L12 NbRh3, (1 1 1) facet, 6.7 Å film by r2SCAN -> mean nearest-neighbour (NN) spacing 2.664 Å, geometric slab thickness excluding atomic radii 4.340 Å, minimum interatomic distance 2.660 Å
B4 magnesium selenide, Mg-site Na, 1 in 18 by MACE-MPA-0 (machine-learned potential) -> substitutional energy 0.77 eV
trigonal Au2CoCuSn4 [P3m1], (11-20) facet, 10.3 Å film by MS1 -> electronic density of states near the Fermi level (within about 0.2 eV) 0.598 states/eV per atom
tetragonal CrIr2Rh [I-4m2], neutral Cr-on-Rh antisite defect, 32-atom cell by PBEsol+DMFT -> maximum PM-phase persistent d-shell moment 1.276 μ_B, highest instantaneous on-site magnetic moment of the d electrons 2.392 μ_B
orthorhombic Al3Au2Hf2IrZr [Amm2], Zr-site Ti, 1 in 4 by r2SCAN -> substitutional energy 0.63 eV
hexagonal Al3BaGa2Sr2 [P6_3/mmc], Ga-site Tl, 1 in 8 by BEEF-vdW (remark: doubtful: it includes the strain energy of another functional's geometry) -> substitutional energy 0.54 eV
hexagonal Ir2Ti3Zn3 [P-62m], neutral Zn-on-Ti antisite defect, 24-atom cell, from the pure elements by PET-OMAD-S (machine-learned potential) -> ΔEf 1.15 eV
triclinic Mo5Nb5Si6 [P1], neutral N interstitial, 32-atom cell by PBEsol -> electronic density of states near the Fermi level (within about 0.4 eV) 0.584 states/eV per atom
rhombohedral AuBi2Pd3Sb6 [R-3] by rev-vdW-DF2 -> electronic density of states near the Fermi level (within about 0.4 eV) 0.425 states/eV per atom
tetragonal BaIrNiSi2 [I-4m2], Ir-site Mn, 1 in 5 by PBEsol -> electronic density of states near the Fermi level (within about 0.4 eV) 0.521 states/eV per atom
orthorhombic Ca2In3 [Fdd2], In-site Mg (site 1 of 2), 1 in 18 by vdW-DF-cx -> electronic density of states near the Fermi level (within about 0.4 eV) 0.518 states/eV per atom
hexagonal ordered ScP0.5As0.5 [P6_3/mmc], (11-20) facet, 9.4 Å film by PBEsol -> workfunction 4.20 eV
hexagonal disodium diselenide [P6_3/mmc] by SevenNet-0 (machine-learned potential) -> C44 7.53 GPa, isotropic Poisson ratio (VRH) 0.331, longitudinal sound velocity vl (polycrystalline) 3.067 km/s, transverse sound velocity vt of the polycrystalline aggregate 1.542 km/s, Debye temperature ΘD from the average sound velocity 173.6 K
orthorhombic Al4Co2Ru3Ta [Amm2] by PBEsol+DMFT -> calculated electronic band gap 0.00 eV
monoclinic BiIrSb [P2_1/c] by SCAN+rVV10 (remark: doubtful: it includes the strain energy of another functional's geometry) -> formation enthalpy -0.25 eV atom⁻¹
tetragonal C5Ta2VW2 [I4/mmm], neutral O interstitial, 50-atom cell by HSE06 (remark: doubtful: the cells may differ in a second way, such as a distortion that only some of them made, so their differences needn't come from the stated change) -> electronic density of states near the Fermi level (within about 0.4 eV) 0.319 states/eV per atom
monoclinic Hf3O11Sr4Ti [Pm] by r²SCAN+D3(BJ)-ATM -> electronic density of states near the Fermi level (within about 0.4 eV) 0.153 states/eV per atom
L12 Ir3V, Ir-site Cu, 1 in 24 by SG4 -> electronic density of states near the Fermi level (within about 0.4 eV) 0.717 states/eV per atom
TlSe-type thallium indium telluride, (1 0 1) facet, 5.4 Å film by LDA (remark: doubtful: it includes the strain energy of another functional's geometry) -> γ_surf 0.27 J/m²
triclinic As3Ga3In3P2Sb [P1] by HSE06 -> calculated electronic band gap 0.73 eV
Hf2Ta3 [C2/m], (001) surface, 11.6 Å film by PBEsol -> electronic density of states near the Fermi level (within about 0.2 eV) 1.337 states/eV per atom
orthorhombic Cu2Pd5Sb [Fmmm] by PBEsol+DMFT -> maximum PM-phase persistent d-shell moment 0.023 μ_B, highest instantaneous on-site magnetic moment of the d electrons 0.637 μ_B
Hg4SSe3 [Pmn21], As substituting for Se (site 1 of 2), 1 in 12 by r²SCAN+D3(BJ) (remark: doubtful) -> net spin magnetic moment per cell 0.462 μ_B, largest local magnetic moment (spin contribution) 0.080 μ_B
hexagonal ordered Mg0.625Zn0.375 [P6_3/mcm], Mg-site Sn (8-fold site), 1 in 20 by r2SCAN -> electronic density of states near the Fermi level (within about 0.4 eV) 0.333 states/eV per atom
Y2NbIr3 [P63/mmc], Ta substituting for Y, 1 in 12 by HSE06 -> electronic density of states near the Fermi level (within about 0.4 eV) 0.529 states/eV per atom
cubic Ca4Cu [Pm-3m], neutral O interstitial, 40-atom cell, Cu-rich by PBEsol (remark: doubtful) -> ΔEf -5.27 eV
Ca2CrPO7 [Cm] by r2SCAN -> largest local magnetic moment (spin contribution) 0.807 μ_B
rhombohedral Cu4P2Sc [R-3m] by MACE-MPA-0 (machine-learned potential) -> K0 114 GPa
rhombohedral BiFe2LaO6 [R32] by WC (remark: doubtful: it includes the strain energy of another functional's geometry) -> formation enthalpy -1.89 eV atom⁻¹
SrBiO3 [R-3], (11-20) surface, 12.2 Å film by TASK -> calculated electronic band gap 1.89 eV
tetragonal AuNi2Zr2 [P4/mbm], (1 0 0) facet, 10.4 Å film by r2SCAN -> electronic density of states near the Fermi level (within about 0.2 eV) 0.667 states/eV per atom
orthorhombic Al3AsInP3 [Pmm2], P-site Ge (site 3 of 3), 1 in 12 by r2SCAN -> substitutional energy 2.52 eV